Simulation summary

H-containing amorphous SiBCN (8 at.% H, simulated as Si28B24N54C8H10), reaction B-C + HF → B-F + H-C of one molecule with one B-C bond, single typical site: bond length 1.78 Å, B under attack with 3 N and 1 C neighbors, departing C with 3 B and 1 Si neighbors at 81°, 94° and 122° to the bond by PBE0-D3(BJ) on r2SCAN+rVV10 geometries (remark: the glass is a bond-switching model; this glass's gap and easiest reactions may be those of defects; the molecule splits at another bond first) -> calculated gap of the cell at Γ (in the product) 3.85 eV
asymmetric 22.6° grain boundary (13 -11 3)/(7 13 -9) (Σ13) in fcc Rh by RPBE (remark: not checked against measurements) -> grain boundary energy 1.19 J/m²
splitting of a free TaCl4(NC4H8) molecule into neutral TaCl3(NC4H8) and Cl fragments, ligand: pyrrolidino by PBE0-D3(BJ)//ωB97X-D3(BJ) (remark: not checked against measurements) -> bond dissociation energy at 0 K 3.89 eV
hydroxylated monoclinic ZrO2(-111), with 4.5 bridging OH per nm², reaction O-H* + O-Hf(NEtMe)3* → (O)2Hf(NEtMe)2* + HNEtMe (later ligand exchange; following O-H* + Hf(NEtMe)4 → O-Hf(NEtMe)3* + HNEtMe; the grafted Hf is bonded to two O of the surface), 1.33 nm² cell by transition-state theory on RPBE//r2SCAN+rVV10 (remark: r2SCAN+rVV10 missed its lab check on barriers; the products lie above the transition state) -> log10 of the rate constant of crossing the barrier in s⁻¹ (100 °C) 5.5, log10 of the rate constant of crossing the barrier in s⁻¹ (200 °C) 7.2, log10 of the rate constant of crossing the barrier in s⁻¹ (300 °C) 8.2, log10 of the rate constant of crossing the barrier in s⁻¹ (400 °C) 9.0
O–Re pair (neutral atoms, isolated), minimum-energy electronic state among those found by scalar-relativistic r2SCAN -> highest occupied orbital energy (0.5 Å apart) -2.87 eV, highest occupied orbital energy (0.6 Å apart) -2.87 eV, highest occupied orbital energy (0.7 Å apart) -3.39 eV, highest occupied orbital energy (0.8 Å apart) -3.71 eV, highest occupied orbital energy (0.9 Å apart) -3.78 eV, highest occupied orbital energy (1 Å apart) -4.33 eV
RuO2* on Ru(0001) by rev-vdW-DF2 -> shortest bond from adsorbate Ru to surface Ru 2.30 Å, shortest bond from adsorbate O to surface Ru 2.03 Å, Ru-O bond length within the adsorbate 2.01 Å
free-standing monolayer MoS2 (2H) under 2% biaxial tension by dielectric-dependent range-separated hybrid r2SCAN (remark: such values missed their lab check) -> valence band maximum relative to the vacuum level -6.51 eV
an isolated pair of neutral Rh and Ta atoms, lowest electronic state found, classical scattering by the repulsive part of the potential, by centre-of-mass energy by scalar-relativistic ωB97M-V (remark: not checked against measurements) -> momentum-transfer cross section (at 100 eV) 4.71 Å², momentum-transfer cross section (at 300 eV) 3.21 Å², momentum-transfer cross section (at 1000 eV) 1.93 Å², momentum-transfer cross section (at 3000 eV) 1.09 Å²
zincblende Ge0.5Si0.5, substitutional niobium on the silicon site, ordered configuration, -1 charge state, 2 unpaired spins, carrier scattering excluded, defect density 1e20 cm⁻³ by r2SCAN + T-matrix and Boltzmann transport (remark: this method missed its lab check on dopants that give free carriers; leaves out scattering by the defect's spin or reorientation; the real, disordered material conducts heat much less well) -> reduction of the lattice thermal conductivity at 300 K 67 %, added thermal resistivity at 300 K 16 m K/kW
diamond (C), substitutional mercury atom, spin-polarized, total moment 1 μB at charge state -1 and 0 μB at charge state -2 by HSE06 (remark: such values missed their lab check) -> emission width at 0 K (electron capture at charge -1) 0.15 eV, emission width at 0 K (hole capture at charge -2) 0.16 eV
α-cristobalite SiO2(101) slab with single (Q3) silanols at a coverage of 4.9 nm⁻², N atom (in C16H41N4Nb; bonded to H, 2 C and Nb; donating an H bond to O; N-C 1.48 to 1.50 Å, N-Nb 2.29 Å) of reacted Nb(NtBu)(NEt2)3 (turned into C16H41N4Nb (with H2 from the slab, on O)), coverage 0.61 × 10¹⁴ cm⁻² by PBEsol ΔSCF on r2SCAN+rVV10 geometries (remark: not checked against measurements; other products may be lower) -> core-level N 1s binding-energy shift (relative to N bonded to 2 C and Nb in gaseous Nb(NtBu)(NEt2)3) 2.04 eV
IrCl3/SiH3N(CH3)2 thermal ALD process for IrSi on Si-terminated IrSi(011) (b < a < c), doses: 10 Pa for 2 s then 100 Pa for 10 s, with 5 s purges by a mean-field microkinetic model on optB88-vdW//rev-vdW-DF2 (worse than guessing on published processes) (remark: this model missed its lab check; growth from the precursor alone may be false; some by-products' volatility is assumed; saturation is unsure, as dense layers rebuild the surface; self-limited growth, off the film's composition; the amount may depend on the film's assumed reach) -> net Ir growth per cycle (200 °C) 4.3 atoms/nm², net Si growth per cycle (200 °C) 7.1 atoms/nm²
otherwise hydrogen-terminated GaN(0001) surface with one substitutional silicon atom on the nearest same-sublattice top-layer site not bonded to the reaction site, reaction NH3(g) + CH3* → NH2* + CH4(g) (exchange with a surface group; the molecule's H atom bonds to the surface group's C atom, and the rest of the molecule stays on the surface) at a surface Ga atom, 0.75 ML H coverage, H on an adjacent Ga, 1.05 nm² surface cell by ωB97M-V//r2SCAN+rVV10 (remark: not checked against measurements) -> adsorption energy before reaction (negative if bound) -1.97 eV, reaction energy (from the separated reactants to the separated products) -0.61 eV, reaction energy (from the separated reactants to the adsorbed products, before desorption) -0.66 eV, desorption energy of the gaseous product 0.05 eV
the aqueous cleavage of the Si-O bond of SiF3-OGe(OH)3 (a cluster model of SiGe's oxide) by HF, 3 further explicit waters, etchant at 1 mol/L, associative path by PBE0-D3(BJ)/SMD//B3LYP-D4 (remark: this method missed its lab check; in ωB97M-V/SMD it lies below a neighboring minimum, so is no barrier from that side) -> Gibbs energy of the fourth transition state relative to the separated reactants (H transfer, 25 °C) 14.4 kJ/mol
amorphous InGaZnO4 (a-InGaZnO4), In atom (neighbours O at 2.02, 2.02, 2.10 and 2.21 Å; H at 2.12 Å; nearest metal Zn at 2.93 Å; 2.12 Å from the defect) at an O vacancy holding two H (charge +1; as two H on metals; the missing O was bonded to 2 In, 1 Ga and 1 Zn; nearest metals In at 2.1 Å, Zn at 2.2 Å, Ga at 2.3 Å, In at 2.7 Å and Zn at 3.1 Å) by LAK on r2SCAN geometries (remark: a learned potential made the glass; the structure isn't a minimum in HSE06; this form is never the stable one in HSE06) -> net s spin on the atom (in its PAW sphere) -0.005 electrons, net p spin on the atom (in its PAW sphere) -0.003 electrons, net d spin on the atom (in its PAW sphere) 0.006 electrons
Ni at a Si site of the [001] Σ5 (310) symmetric tilt grain boundary in C1 (CaF2-type) NiSi2, Si-site substitution 1.0 Å off the boundary plane, one antisite per 0.92 nm² of boundary by r2SCAN (remark: not checked against measurements) -> segregation energy from a substitutional site in bulk NiSi2 (negative if bound) 0.61 eV
Si3Ge:Bi (P-4m2, 4.17% of Si sites, [Bi] = 1.5×10²¹ cm⁻³), ordered alloy, periodic array of neutral dopants, site beside 2 Si and 2 Ge, at the undoped r2SCAN lattice, site symmetry mm2, no spin-orbit coupling by LAK on r2SCAN geometries (remark: not checked against measurements; another form is close in energy, and other methods may prefer it; the sampled k-points may miss some valleys) -> Fermi level above the conduction band edge (undoped host with as many electrons in jellium) 0.492 eV
t-phase Hf0.5Zr0.5O2 (P42/nmc) with 6.25% Mg (cation-site basis) and 3.12% compensating O vacancies (O-site basis), on a (001) polar-phase template at +2% epitaxial strain, in its own energetically favored orientation, one Hf15Zr15Mg2O62 quasirandom configuration by LDA (remark: not checked against measurements; the tetragonal cell is distorted, and is tetragonal only on average) -> mean optical permittivity 5.14
zirconium-doped HfO2 in the polar Pca2_1 phase, Zr on 25% of cation sites, fully relaxed, one Hf24Zr8O64 SQS, lowest unconstrained polarization switching pathway found for 32 f.u. by LDA (remark: not checked against measurements) -> switching barrier 58.3 meV per formula unit
SiMeCl3 adsorbed on bare Cu(111), intact molecule, surface coverage 1.14 nm^-2 by r2SCAN+rVV10 (remark: this method missed its lab check; at best metastable, as a reacted form is lower in r2SCAN+rVV10) -> adsorption energy (negative if bound) -0.53 eV
bare (0001) surface of β-Si3N4, etch step COF2(g) → COF (on 1 N and 1 Si) + F (on 1 Si) (COF2 breaking its C-F bond), 1.50 nm² surface cell by RPBE//r2SCAN+rVV10 (remark: not checked against measurements; the surface is metastable, as it has a lower form) -> reaction energy (from the separated reactants to the product) -4.86 eV
(111) surface of silicon with one H atop every top-layer Si atom, etch step (*Si)SiBr3 + Br(g) → *Si• + SiBr4(g) (Br• breaking the last Si-Si back bond), 1.15 nm² surface cell by RPBE//r2SCAN+rVV10 (remark: not checked against measurements; its electronic state is in doubt) -> desorption energy of the gaseous product -0.25 eV
(Zn, Hf)-codoped w-AlN with Zn on 16.7% and Hf on 16.7% of cation sites, fully relaxed, one Al32Zn8Hf8N48 SQS, lowest unconstrained polarization switching pathway found for 48 f.u. by PBEsol (remark: not checked against measurements) -> switching barrier 70.8 meV per formula unit
the aqueous cleavage of the Si-As bond of SiH2(OH)-AsH2 (a cluster model of arsenic-doped silicon) by OH⁻, 3 further explicit waters, etchant at 1 mol/L, associative path by ωB97M-V/SMD//B3LYP-D4 (remark: this method missed its lab check; the change with temperature is unreliable) -> Gibbs energy barrier at 80 °C (largest rise from the reactants or any minimum reached first) 53.8 kJ/mol, log10 of the Eyring rate per bond in s⁻¹ (80 °C, 1 mol/L of etchant) 4.9
SiH2Cl/CoSi2(111) (Si-terminated) by r2SCAN+rVV10//rev-vdW-DF2 (remark: the same calculation in rev-vdW-DF2 missed its lab check) -> formation energy (against SiH4(g), HCl(g) and H2(g)) -1.89 eV
Ta3AlC2 (P6_3/mmc, no. 194), at the r2SCAN equilibrium geometry by r2SCAN -> product ρλ of resistivity and mean free path (constant mean free path, along a) 72.5 ×10⁻¹⁶ Ω m², product ρλ of resistivity and mean free path (constant mean free path, along c) 94.2 ×10⁻¹⁶ Ω m², product ρλ of resistivity and mean free path (constant mean free path, from the conductivity's mean over directions) 78.6 ×10⁻¹⁶ Ω m²
NbAl3 (I4/mmm, no. 139), diffusion of interstitial hydrogen, highest-energy TS for 3D migration, H neighbors: 2 Al by r2SCAN -> Bader charge of H -0.98 e, Bader volume of H 6.9 Å³
bixbyite In2O3 (Ia-3), Mg on In's site, charge 0, spin 1/2, on the In site with 6 O at a mean 2.19 Å, about C2 symmetry, nucleus: In with 6 O at 2.12 to 2.24 Å, 4.45 Å from the atom with the most spin, mean of 2 alike by PBEsol on HSE06 geometries (remark: a lower, rearranged state exists) -> quadrupole coupling eQVzz/h of ¹¹⁵In 137 MHz, net spin on the atom (in its Voronoi cell) 0.000 electrons
gas-phase reaction Al(OH) → Al + OH by a collision-limit estimate on PBE0-D3(BJ) (remark: not checked against measurements) -> log10 of an upper bound on the high-pressure rate constant in s⁻¹ (200 °C) -42.1, log10 of an upper bound on the high-pressure rate constant in s⁻¹ (300 °C) -31.9, log10 of an upper bound on the high-pressure rate constant in s⁻¹ (400 °C) -24.8
5-layer stack of WS2 in AbA BcB CbC BaB AbA stacking, stacking written from the bottom layer up, anion sites capitalized by rev-vdW-DF2 with spin-orbit coupling (remark: not checked against measurements) -> valence band maximum relative to the vacuum above (at Γ) -5.397 eV, share of the valence band maximum on layer 1 from the bottom 2 %, share of the valence band maximum on layer 2 from the bottom 15 %, share of the valence band maximum on layer 3 from the bottom 34 %, share of the valence band maximum on layer 4 from the bottom 38 %, share of the valence band maximum on layer 5 from the bottom 10 %
amorphous oxide with a metal composition of In:Ga:Zn = 3:1:2, O atom (neighbours Zn at 1.84 Å (which has 3 O), Ga at 1.86 Å (3 O), Zn at 2.13 Å (4 O); 2.45 Å from the defect) at an O vacancy (charge +1; the missing O was bonded to 1 In, 1 Ga and 2 Zn; nearest metals Ga at 1.9 Å, Zn at 2.0 Å, Zn at 2.4 Å, In at 2.6 Å and In at 3.4 Å) by LAK on r2SCAN geometries (remark: not checked against measurements; a learned potential made the glass; this form is never the stable one in HSE06) -> isotropic ¹⁷O hyperfine coupling -49.7 MHz, principal ¹⁷O hyperfine value (smallest in size) -37.3 MHz, principal ¹⁷O hyperfine value (middle in size) -37.8 MHz, principal ¹⁷O hyperfine value (largest in size) -74.0 MHz
wurtzite GaN with Sc on 16.7% of the cation sites, (0001) film at -2% biaxial strain, one quasi-random Ga40Sc8N48 cell, single domain by LDA (remark: not checked against measurements) -> piezoelectric constant e33 0.79 C/m², piezoelectric constant e31 -0.64 C/m², piezoelectric constant e15 -0.42 C/m², piezoelectric constant e31,f of a clamped film -0.92 C/m²